Simulation summary

Pb$_2$U$_3$O$_{11}$ [Cm] by r²SCAN => high-frequency dielectric constant ε$_∞$ (r2SCAN) 5.30
Zn$_5$P$_2$Se$_2$ [P-4m2] by r²SCAN => high-frequency dielectric constant ε$_∞$ (r2SCAN) 9.01
NaCuO [I4/mmm] by r²SCAN => high-frequency dielectric constant ε$_∞$ (r2SCAN) 4.35
Be$_2$P$_2$O$_7$ [Pnma] by r²SCAN => high-frequency dielectric constant ε$_∞$ (r2SCAN) 2.44
NbSeF9 [R3] by r²SCAN => high-frequency dielectric constant ε$_∞$ (r2SCAN) 2.35
W$_3$SeF$_{16}$ [P-1] by r²SCAN => high-frequency dielectric constant ε$_∞$ (r2SCAN) 2.49
Bi$_4$Se$_3$S$_3$ [Pmc2$_1$] by r²SCAN => high-frequency dielectric constant ε$_∞$ (r2SCAN) 13.61
RaAg$_2$SnS$_4$ [P3$_1$21] by r²SCAN => high-frequency dielectric constant ε$_∞$ (r2SCAN) 5.78
YAg$_3$Te$_3$ [R-3] by r²SCAN => high-frequency dielectric constant ε$_∞$ (r2SCAN) 10.09
Ag$_3$PO$_4$ [P-43n] by r²SCAN => high-frequency dielectric constant ε$_∞$ (r2SCAN) 4.10
SrCa$_3$Cu$_4$N$_4$ [P-4m2] by r²SCAN => high-frequency dielectric constant ε$_∞$ (r2SCAN) 10.54
InNbMoO7 [P-3] by r²SCAN => high-frequency dielectric constant ε$_∞$ (r2SCAN) 4.04
Bi$_2$Cd$_3$OF$_{10}$ [Pm] by r²SCAN => high-frequency dielectric constant ε$_∞$ (r2SCAN) 3.23
Ba$_2$Ca$_3$Si$_2$N$_6$ [C2/m] by r²SCAN => high-frequency dielectric constant ε$_∞$ (r2SCAN) 5.21
PbPtBr$_6$ [C2/c] by r²SCAN => high-frequency dielectric constant ε$_∞$ (r2SCAN) 5.64
Sr2MgAlB3O9 [P63/m] by r²SCAN => high-frequency dielectric constant ε$_∞$ (r2SCAN) 3.00
PbTiI6 [C2/c] by r²SCAN => high-frequency dielectric constant ε$_∞$ (r2SCAN) 7.43
Li$_6$Be$_2$O$_5$ [P-1] by r²SCAN => high-frequency dielectric constant ε$_∞$ (r2SCAN) 2.60
ZnAlAsS [R3m] by r²SCAN => high-frequency dielectric constant ε$_∞$ (r2SCAN) 6.75
Sc4Se3SCl4 [P2/c] by r²SCAN => high-frequency dielectric constant ε$_∞$ (r2SCAN) 5.37
Ga3F8 [Immm] by r²SCAN => high-frequency dielectric constant ε$_∞$ (r2SCAN) 2.11
Rb$_3$Li$_2$CuMg$_2$ZnTeS$_5$ [Imm2] by r²SCAN => high-frequency dielectric constant ε$_∞$ (r2SCAN) 4.25
HfZrSi2O8 [I-4m2] by r²SCAN => high-frequency dielectric constant ε$_∞$ (r2SCAN) 3.79
BiInSe3 [R3m] by r²SCAN => high-frequency dielectric constant ε$_∞$ (r2SCAN) 11.98
PdAl2Se3 [Cc] by r²SCAN => high-frequency dielectric constant ε$_∞$ (r2SCAN) 8.71
Ra2ZnTeO6 [P-3m1] by r²SCAN => high-frequency dielectric constant ε$_∞$ (r2SCAN) 4.14
LiGaBr$_4$ [I-4] by r²SCAN => high-frequency dielectric constant ε$_∞$ (r2SCAN) 2.87
LiBaMgInSe$_4$ [I-4] by r²SCAN => high-frequency dielectric constant ε$_∞$ (r2SCAN) 5.25
CaPa$_2$CO$_4$ [R-3m] by r²SCAN => high-frequency dielectric constant ε$_∞$ (r2SCAN) 7.47
zinc blende CdSe by r²SCAN => high-frequency dielectric constant ε$_∞$ (r2SCAN) 6.56; vs expt.: CdSe (wurtzite, P63mc): electronic permittivity = 5.8
Na$_8$GaAl$_4$HSi$_6$BO$_{26}$F [P1] by r²SCAN => high-frequency dielectric constant ε$_∞$ (r2SCAN) 2.25
Cu$_5$AuGa$_2$Al$_4$O$_{12}$ [P2/m] by r²SCAN => high-frequency dielectric constant ε$_∞$ (r2SCAN) 5.64